Calculated properties

α-aluminum oxide (space group R-3c, no. 167), complex of a carbon dopant on an oxygen site and an interstitial copper atom (C_O–Cuᵢ), charge +1, spin 1, about C1 symmetry, nucleus: O with 4 Al at 1.84 to 2.03 Å, 2.58 Å from the atom with the most spin by r2SCAN on HSE06 geometries -> C_Q(¹⁷O) 2.33 MHz, spin-up minus spin-down electron count in the atom's Voronoi cell 0.053 electrons
a-In–Ga–Zn–O with cation ratio In:Ga:Zn = 10:1:1, In atom (bonded to 4 O; to 5 O without the defect; 3.29 Å from the defect) at interstitial H (charge -1; as a hydroxyl; nearest metals In at 2.4 Å, In at 2.5 Å, In at 2.7 Å, In at 2.9 Å and Ga at 3.2 Å) by DFT (r2SCAN) (remark: such values missed their lab check, which had only other elements; a learned potential made the glass; it may ionize in a larger cell; metals trap two of the electrons, and in HSE06 such forms are almost never as stable as charge +1; includes a lasting rearrangement of the glass) -> C_Q(¹¹⁵In) -234 MHz, EFG asymmetry parameter η 0.58
protolytic elimination of HCl from GeCl₂(OCH₃)₂ + CH₃OH to form GeCl(OCH₃)₃ in the gas phase by CCSD(T)//ωB97X-D3(BJ) (remark: the same calculation in ωB97M-V missed its lab check on activation energies; its basis overbinds saddles with such heavy atoms, so the barrier is probably too low) -> singlet TS enthalpy relative to isolated reactants (T = 298 K) 53.7 kJ mol⁻¹
substitutional C on the Si site with added H near the Si₃N₄/Si(001) interface, 3.8 Å into the Si from interface 1 by DFT (r2SCAN) (remark: one site in one model; this method missed its lab check) -> C–H bond length in charge state +1 1.104 Å, harmonic C–H stretching wavenumber in charge state +1 2926 1/cm, anharmonic carbon-hydrogen stretching wavenumber, charge +1 2782 1/cm, harmonic C-D stretch wavenumber at charge state +1 2148 1/cm, C-D stretch frequency including anharmonicity, defect charge +1 2070 1/cm
indium zinc oxide (amorphous, 2 In per 1 Zn), Zn atom (bonded to 4 O at 1.88 to 1.99 Å), defect-free, quenched sample 7 by HSE06 on r2SCAN geometries (remark: such values missed their lab check; a learned potential made the glass) -> C_Q(⁶⁷Zn) -22.9 MHz
a single Ag adatom at an A step (with a square microfacet) of Au(111) by transition-state theory on RPBE with r2SCAN+rVV10's prefactor (remark: the same calculation in r2SCAN+rVV10 missed its lab check on barriers; the prefactor is assumed, and may be tenfold off) -> exchange-mediated step-descent rate per path, 25 °C 5.2e+07 s⁻¹, exchange-mediated step-descent rate per path, 100 °C 4e+08 s⁻¹, exchange-mediated step-descent rate per path, 250 °C 4e+09 s⁻¹, exchange-mediated step-descent rate per path, 400 °C 1.4e+10 s⁻¹
gaseous CH3CF=CH2, name: 2-fluoropropene by binary-encounter-Bethe (BEB) theory on G0W0 levels//ωB97X-D3(BJ) (remark: not checked against measurements) -> total electron-impact ionization cross section at 100 eV 8.47 Å², total electron-impact ionization cross section at 200 eV 7.03 Å², total electron-impact ionization cross section at 500 eV 4.27 Å², total electron-impact ionization cross section at 1000 eV 2.63 Å²
amorphous phase of HfSiO₄, reaction Si-O + HBr → Si-Br + H-O of one molecule with one Si-O bond, at one 1.6 Å bond picked for a low transition state and for a low product, with the attacked Si bonded to 4 O, and the leaving O to 2 Si at an angle of 130° to the bond by r2SCAN on r2SCAN+rVV10 geometries (remark: not checked against measurements; a learned potential made the glass; other bonds change too; the search is unsure in glasses with a metal) -> pre-reactive complex energy relative to the separated reactants (free molecule and empty glass) 0.68 eV
elementary step N₂H₄* → 2 NH₂* on an Ir(111) slab with 1.9 EtCp/nm² precoverage, 1.61 nm² cell by harmonic transition-state theory on optB88-vdW//rev-vdW-DF2 (remark: the same calculation in rev-vdW-DF2 missed its lab check on clean surfaces' barriers) -> log10(k_1/s⁻¹), forward step, T = 200 °C 8.3, log10(k_1/s⁻¹), forward step, T = 300 °C 8.9, log10(k_1/s⁻¹), forward step, T = 400 °C 9.4, log10 k_b (s⁻¹ per site, unit coverages) at 300 °C 1.7
amorphous SiO2 on amorphous InGaZnO4, Ga atom (bonded to 4 O at 1.84 to 1.97 Å; 2.0 Å from the defect's centre; 2.4 Å into the amorphous InGaZnO4 from the interface) at an O vacancy (charge +2; 2.2 Å into the amorphous InGaZnO4 from the interface) in a stack by PBEsol ΔSCF on HSE06 geometries (remark: atoms' shifts narrowly missed their lab check; one small model of the interface; includes a wider rearrangement of the stack; an unsure alignment; the defect has rebonded away from its first site) -> change in the same atom's Ga 2p binding energy on introducing the defect 0.25 eV, Ga 2p core-level shift in the initial-state approximation, with respect to the same atom in the absence of the defect 0.30 eV, screening part of the defect-induced Ga 2p core-level shift (same atom, with vs. without the defect) -0.05 eV
a-In–Ga–Zn–O with cation ratio In:Ga:Zn = 2:1:3, O atom (bonded to 1 In, 1 Ga and 2 Zn; 3.78 Å from the defect) at interstitial H (charge -1; as a hydroxyl; nearest metals Zn at 2.4 Å, Ga at 2.5 Å, Ga at 2.5 Å, Ga at 2.6 Å and Zn at 3.3 Å) by DFT (r2SCAN) (remark: such values missed their lab check; a learned potential made the glass; metals trap two of the electrons, and in HSE06 such forms are almost never as stable as charge +1; includes a lasting rearrangement of the glass; the sign means little, as η is near 1) -> C_Q (e²qQ/h) of ¹⁷O -2.26 MHz, EFG asymmetry parameter η 0.94
NiF₂ surface with (110) orientation, reaction Ni* + F* + H2(g) → NiH* + HF(g) at a top Ni atom (originally bonded to 5 F), 1.20 nm² cell by ωB97M-V//r2SCAN+rVV10 (remark: not checked against measurements) -> ΔE_rxn for the ligand-uptake step 1.21 eV
fluorinated MgO(111) (13.1 bridging F nm⁻²) with 6.6 HF nm⁻² adsorbed, 0.92 nm² cell by r2SCAN+rVV10 (remark: a rebuilt layer, which a real surface needn't reach; from a provisional projection) -> initial average ICOHP of the back bonds to fluorine and oxygen left intact by the modification, for surface magnesium that binds 1 of the introduced fluorine atoms -1.37 eV, post-modification mean ICOHP of intact back-bonds to F and O at surface Mg sites with 1 added F -1.40 eV
reaction ZrBr* + H* → Zr* + HBr* on Al-terminated D023-ZrAl3(110) by RPBE//rev-vdW-DF2 (remark: a lower minimum lies just before the saddle; the top lies below the separated reactants or products) -> E_act vs. separately adsorbed reactants 2.55 eV
amorphous In-Ga oxide (In:Ga = 1:2), O atom (bonded to 1 In and 2 Ga; 2.90 Å from the defect) at an O vacancy holding one H (charge -1; as H on metal; the missing O was bonded to 1 In and 2 Ga; nearest metals Ga at 1.8 Å, In at 2.1 Å, Ga at 2.4 Å, In at 3.0 Å and Ga at 3.6 Å) by DFT (r2SCAN) (remark: not checked against measurements; a learned potential made the glass; it may ionize in a larger cell; metals trap two of the electrons, and in HSE06 such forms are almost never as stable as charge +1; without the cell's charged background, about 0.2 eV higher per unit of positive charge; with the core hole its sign may differ) -> initial-state chemical shift of the O 1s binding energy from its mean in the defect-free film -0.19 eV, O 1s binding energy shift without final-state effects, relative to the same atom in the absence of the defect -0.21 eV
amorphous phase of Ta₂O₅, reaction Ta-O + H2S → Ta-SH + H-O of one molecule with one Ta-O bond, at one 1.84 Å bond picked for a low transition state, with the attacked Ta bonded to 6 O, and the leaving O to 2 Ta at an angle of 141° to the bond by rev-vdW-DF2 on r2SCAN+rVV10 geometries (remark: barely checked against measurements; a learned potential made the glass; other bonds change too; probably about 0.2 eV too low, to judge by coupled cluster on molecules; the search is unsure in glasses with a metal; includes the molecule's move from another atom, where it may react more easily; the attacked bond doesn't fully break; a higher saddle may lie on the way) -> activation barrier ΔE‡ referenced to the molecule's most stable precursor state at the bond 0.76 eV
gas-phase dissociation Ti(OMe)4(SMe2)⁻ → Ti(OMe)4⁻ + Me2S by ωB97M-V//ωB97X-D3(BJ) (remark: not checked against measurements) -> dissociation energy at 0 K 0.43 eV
cubic yttria, migration of the arsenic interstitial, path: the lowest for long-range travel, charge +3 by DFT (PBEsol) (remark: not checked against measurements) -> lowest eigenvalue of the saddle-point elastic dipole tensor relative to the orientation-averaged ground state (positive for lattice expansion) -1.0 eV, second-largest eigenvalue of the migration dipole tensor P_sad − ⟨P_gs⟩, ground state averaged over its orientations, positive sign for dilation 5.3 eV, largest principal value of the saddle-point elastic dipole tensor relative to the orientationally averaged ground-state dipole tensor (positive for lattice expansion) 13.2 eV
amorphous-phase AlF₃, ligand transfer F* + Hacac → acac* + HF, which hands acac to a top Al atom (originally bonded to 5 F), 1.39 nm² cell by transition-state theory on RPBE//r2SCAN+rVV10 (remark: r2SCAN+rVV10 missed its lab check on barriers; a higher saddle may lie on the way; a lower path may exist; one site of one small amorphous model; the barrier may be largely the molecule's release from another site; the products lie above the transition state) -> log10 of the first-order rate constant in s⁻¹ for reaction of the adsorbed reactant at 150 °C -0.8, log10 of the first-order rate constant in s⁻¹ for reaction of the adsorbed reactant at 250 °C 2.0, log10 of the first-order rate constant in s⁻¹ for reaction of the adsorbed reactant at 350 °C 3.8
indium gallium oxide (amorphous, 3 In per 1 Ga), O atom (bonded to 4 In; 3.59 Å from the defect) at an O vacancy (charge +2; the missing O was bonded to 3 In and 1 Ga; nearest metals Ga at 2.0 Å, In at 2.3 Å, In at 2.7 Å, In at 2.8 Å and In at 3.1 Å) by LAK on r2SCAN geometries (remark: such values missed their lab check; a learned potential made the glass) -> C_Q (e²qQ/h) of ¹⁷O 2.10 MHz
polar orthorhombic (Pca21) Hf₀.₅Zr₀.₅O₂ with Ba on 6.25% of the cation sites and compensating vacancies on 3.12% of the O sites, (001) film at +2% biaxial strain, one quasi-random Hf15Zr15Ba2O62 cell, uniform polarization reversal with oxygen crossing the cation planes, through Pbcm by r2SCAN+rVV10 -> anion switching displacement relative to the cations (mean) 0.693 Å, path-averaged Z* per anion -2.10 e
restructured, hydroxylated h-La₂O₃(0001) surface bearing OH, after OH-to-Br exchange at 7.5 sites per nm², 1.20 nm² cell by r2SCAN+rVV10 (remark: a rebuilt layer, which a real surface needn't reach) -> mean Bader charge before modification of surface La bonded to 1 Br of the added atoms 2.11 e, mean net atomic charge (Bader) after modification, surface La with 1 added Br neighbours 2.09 e, initial mean bond distance to back-bonded O neighbors, intact bonds, for surface La that takes up 1 added Br 2.466 Å, mean La–O back-bond length after modification, intact back bonds of surface La bonded to 1 added Br 2.426 Å
aqueous conversion of [Pb(C2H5O7P2)(H2O)3]⁻ (roughly square pyramidal, singlet, ligand bound by 2 phosphoryl O, protonated at alcohol O and phosphoryl O) to [Pb(C2H5O7P2)]⁻ (trigonal pyramidal, singlet, ligand bound by 3 phosphoryl O, protonated at alcohol O and phosphoryl O), balanced by liquid water; ligand, in any protonation state: 1-hydroxyethane-1,1-diphosphonate by r2SCAN-D4/SMD//B3LYP-D4 with no outer waters (remark: not checked against measurements) -> change in standard Gibbs free energy at 25 °C -14.7 kJ mol⁻¹
clean Ni(111) surface, Mo atom (in C5MoO5; bonded to 5 C and O, and to 3 Ni of the surface) of reacted Mo(CO)6 (split into C5MoO5 (on Ni) and CO (on Ni)), coverage 1.20 per nm² by r2SCAN ΔSCF on r2SCAN+rVV10 geometries (remark: not checked against measurements; other products may be lower; less sure for a transition metal in a compound) -> Mo 3d5/2 core-level shift vs. Mo bonded to 6 C in gaseous molybdenum hexacarbonyl (adsorbate-free surface work function added) -2.21 eV, initial-state part of the Mo 3d5/2 shift (relative to Mo bonded to 6 C in gaseous hexacarbonylmolybdenum, after adding the adsorbate-free surface's work function) 0.52 eV, final-state (screening) part of the Mo 3d5/2 shift (relative to Mo bonded to 6 C in gaseous hexacarbonylmolybdenum, after adding the adsorbate-free surface's work function) -2.73 eV
SiO2 on 4H-SiC(11-20), Si atom (bonded to 3 C at 1.90 to 1.96 Å and 1 Si at 2.52 Å; 2.2 Å from the defect's centre; 0.6 Å into the 4H-SiC from the interface) at an O vacancy with added H (charge -1; 0.8 Å into the amorphous SiO2 from the interface) in a stack by HSE06 ΔSCF (remark: atoms' shifts narrowly missed their lab check; one small model of the interface; its carriers may lie in a trap of the stack's own; the passivant doesn't stay bonded at the defect; the frozen core made Si's shifts 12% too large in test molecules) -> change in the same atom's Si 2p binding energy on introducing the defect -1.13 eV
rhodium aluminide (space group Pm-3m, no. 221), osmium dopant on a rhodium site (OsRh), rich limits set by the pure elements or spontaneous vacancies, ignoring other compounds by RPBE on r2SCAN geometries (remark: not checked against measurements) -> dissolution energy of Os from bulk Os (Rh-rich) 0.77 eV, dissolution energy of Os from bulk Os (Al-rich) -0.81 eV
H-covered Si(001)-2×1, strained by −3.0% in its plane, neutral S atom on Si's site, 2.22 nm² cell by HSE06-D3(BJ)//r2SCAN+rVV10 (remark: r2SCAN+rVV10 missed its lab check; a carrier lies partly on the slab's underside; includes a rearrangement of the surface; its electronic state is in doubt) -> segregation energy from the ninth atomic layer to the top atomic layer (negative if favourable) -0.89 eV, ΔE_seg, 9th-to-2nd-layer, negative = favorable -0.63 eV, surface segregation energy from the 9th to the 3rd atomic layer (below a dimer row), negative if favored -0.72 eV
indium zinc oxide (amorphous, 1 In per 2 Zn), Zn atom (bonded to 4 O; 3.94 Å from the defect) at interstitial H (charge -1; as a hydroxyl; nearest metals Zn at 2.7 Å, In at 2.7 Å, Zn at 2.8 Å, Zn at 3.1 Å and Zn at 3.1 Å) by DFT (r2SCAN) (remark: not checked against measurements; a learned potential made the glass; it may ionize in a larger cell; metals trap two of the electrons, and in HSE06 such forms are almost never as stable as charge +1; includes a lasting rearrangement of the glass; without the cell's charged background, about 0.2 eV higher per unit of positive charge; with the core hole its sign may differ) -> initial-state chemical shift of the Zn 1s binding energy from its mean in the defect-free film -0.13 eV, Zn 1s binding energy shift without final-state effects, relative to the same atom in the absence of the defect -0.37 eV
Ge (space group Fd-3m), interstitial C at the Lomer edge dislocation, Burgers vector 1/2⟨110⟩, line along ⟨110⟩, glide plane (001), core structure: 5/7 ring, one defect per 16.1 Å of line by DFT (r2SCAN) (remark: this method missed its lab check in Si; may be much too strong, as the cell's other dislocations add to the shear; the crystal between the cell's cores is strongly sheared) -> dislocation binding energy of the defect with charge 0, positive if attractive 1.72 eV
a-In–Ga–Zn–O with cation ratio In:Ga:Zn = 1:4:1, Ga atom (bonded to 4 O; 3.24 Å from the defect) at interstitial H (charge -1; as a hydroxyl; nearest metals Ga at 2.5 Å, Ga at 2.5 Å, Ga at 2.7 Å, Ga at 2.9 Å and Zn at 2.9 Å) by DFT (r2SCAN) (remark: such values missed their lab check; a learned potential made the glass; metals trap two of the electrons, and in HSE06 such forms are almost never as stable as charge +1; includes a lasting rearrangement of the glass) -> C_Q(⁷¹Ga) 19.8 MHz, EFG asymmetry parameter η 0.59
the reaction Ru(PhEt)* + O* → Ru* + cyclo[C(CH2CH3)CH(O)CHCHCHCH]* on Ru(10-15), PhEt: ethylbenzene by harmonic transition-state theory on optB88-vdW//rev-vdW-DF2 (remark: the same calculation in rev-vdW-DF2 missed its lab check on barriers; an adsorbate's ring lies on the surface, and has nearly left its metal; the barrier may be too low, as DFT didn't follow the whole path; a much lower path may exist; only an estimate, as no saddle converged) -> common logarithm of the rate constant of the forward reaction in s⁻¹ per site, at 200 °C and unit coverages -16.8, common logarithm of the rate constant of the forward reaction in s⁻¹ per site, at 300 °C and unit coverages -11.3, common logarithm of the rate constant of the forward reaction in s⁻¹ per site, at 400 °C and unit coverages -7.5
fluorinated bixbyite In₂O₃(111) bearing 3.4 F per nm² in bridging sites, recoil ejection of F from the surface, kick along the outward normal to the F atom, which has 3 F-In bonds to the surface and lies 0.32 Å below the highest atom, 1.78 nm² cell at 0 K, one trajectory after a recoil of 6.236 eV by r2SCAN molecular dynamics -> maximum restoring force F_max on F 2.74 eV/Å, outward normal displacement of F at peak force 0.98 Å, polar ejection angle θ as the F clears the surface 9 degrees, tangential kinetic energy of the fluorine atom as it breaks free of the surface 0.03 eV, kinetic energy in the slab upon escape of the fluorine atom 0.28 eV, maximum displacement magnitude among slab atoms when the F recoil has just cleared the surface 0.28 Å